FeCoRuGe [F-43m, cubic], periodic 1/1 multilayer
functional: r²SCAN
near-Fermi-level density of states (DOS, window half-width ≈ 0.4 eV): 0.274 states/eV per atom
spin polarization around the Fermi energy: 48.70 %
G<sub>H</sub>: 83.86 GPa
VRH-averaged elastic modulus E: 223.6 GPa
maximum site-projected spin moment: 3.157 μ_B
Poisson's ratio (Hill): 0.333

MgZr<sub>2</sub>In [P4/mmm, tetragonal]
functional: PBEsol
near-Fermi-level density of states (DOS, window half-width ≈ 0.4 eV): 0.829 states/eV per atom

Nb<sub>2</sub>SiC [P6<sub>3</sub>/mmc, hexagonal]
functional: r²SCAN
near-Fermi-level density of states (DOS, window half-width ≈ 0.4 eV): 0.351 states/eV per atom

Hf<sub>2</sub>InN [R-3m, rhombohedral]
functional: MS0
near-Fermi-level density of states (DOS, window half-width ≈ 0.4 eV): 0.357 states/eV per atom

Fe<sub>6</sub>Al<sub>2</sub>N [P4/mmm, tetragonal]
functional: r²SCAN
near-Fermi-level density of states (DOS, window half-width ≈ 0.4 eV): 0.608 states/eV per atom
spin polarization around the Fermi energy: -35.45 %
maximum site-projected spin moment: 2.612 μ_B

PdNiGe [P4/nmm, tetragonal]
functional: LDA
near-Fermi-level density of states (DOS, window half-width ≈ 0.4 eV): 0.227 states/eV per atom

Ru<sub>2</sub>CoNi<sub>2</sub>Al<sub>3</sub> [R3m, rhombohedral]
functional: PBEsol
near-Fermi-level density of states (DOS, window half-width ≈ 0.4 eV): 0.764 states/eV per atom
spin polarization around the Fermi energy: -36.88 %
maximum site-projected spin moment: 1.675 μ_B

LuScCu<sub>2</sub>Si<sub>2</sub> [P-6m2, hexagonal], periodic 2/2 multilayer
functional: rMS-RPBEl
near-Fermi-level density of states (DOS, window half-width ≈ 0.4 eV): 0.403 states/eV per atom

Hf<sub>3</sub>Si [Pm-3n, cubic]
functional: HSE06
near-Fermi-level density of states (DOS, window half-width ≈ 0.4 eV): 0.822 states/eV per atom

SrAuPb2 [Cmcm]
functional: r²SCAN
near-Fermi-level density of states (DOS, window half-width ≈ 0.4 eV): 0.386 states/eV per atom

Sc<sub>8</sub>FeRuCo<sub>2</sub> [P422, tetragonal], periodic 1/1 multilayer
functional: HISS
near-Fermi-level density of states (DOS, window half-width ≈ 0.4 eV): 0.624 states/eV per atom

IrFe<sub>2</sub>Co<sub>2</sub>Ni [P2<sub>1</sub>, monoclinic], periodic 2/2 multilayer
functional: r²SCAN
near-Fermi-level density of states (DOS, window half-width ≈ 0.4 eV): 0.856 states/eV per atom
spin polarization around the Fermi energy: -48.03 %
maximum site-projected spin moment: 2.874 μ_B

Ti<sub>2</sub>CdAu [P2<sub>1</sub>/m, monoclinic], periodic 2/2 multilayer
functional: r²SCAN
remark: doubtful: the average over energy may be far from the value at the Fermi level itself, and can even change the other way
near-Fermi-level density of states (DOS, window half-width ≈ 0.4 eV): 0.753 states/eV per atom

CdHgSe<sub>2</sub> [P4/mmm, tetragonal], periodic 1/1 multilayer
functional: LDA
near-Fermi-level density of states (DOS, window half-width ≈ 0.4 eV): 0.319 states/eV per atom

Pt<sub>2</sub>Co<sub>3</sub>Cu<sub>3</sub> [R-3m, rhombohedral], periodic 1/1 multilayer
functional: PBEsol
near-Fermi-level density of states (DOS, window half-width ≈ 0.4 eV): 1.141 states/eV per atom
spin polarization around the Fermi energy: -63.50 %
maximum site-projected spin moment: 1.725 μ_B

BaSrNi<sub>2</sub>Zn<sub>2</sub>Si<sub>2</sub>Ge<sub>2</sub> [C222, orthorhombic], periodic 1/1 multilayer
functional: HSE06
near-Fermi-level density of states (DOS, window half-width ≈ 0.4 eV): 0.236 states/eV per atom